Simulation summary

Compound  Space group  Method  Remark  Energy of mixing from GaIn3P3As and GaIn3Sb3As in the Pm structure [meV/atom]
Ga2In6Sb5PAs2  Cm, #8  HSE06  doubtful: it includes the strain energy of another functional's geometry  17.63